Computed values

Calculations on monoclinic TaTi2SnS8 in P2/m with rev-vdW-DF2 yield a reflectance at 589 nm of 37.17 %, a refractive index at 589 nm of 2.510, an extinction coefficient at 589 nm of 1.913, a refractive index at 193 nm of 1.802 and an extinction coefficient at 193 nm of 2.030.
Calculations on Be substituting for C in C in Fd-3m (1 in 54) with PBEsol (remark: doubtful) yield a reflectance at 589 nm of 5.586 %, a refractive index at 589 nm of 1.580, an extinction coefficient at 589 nm of 0.195, a refractive index at 193 nm of 2.939 and an extinction coefficient at 193 nm of 0.191.
Calculations on tetragonal Hf3ScAs2 in P-4m2 with MS-B86bl yield a reflectance at 589 nm of 49.39 %, a refractive index at 589 nm of 3.323, an extinction coefficient at 589 nm of 2.752, a refractive index at 193 nm of 1.899 and an extinction coefficient at 193 nm of 2.421.
With HSE06+BSE, we obtain for monoclinic BaSrSn3O8 in Cm a reflectance at 589 nm of 10.59 % and a refractive index at 589 nm of 1.965.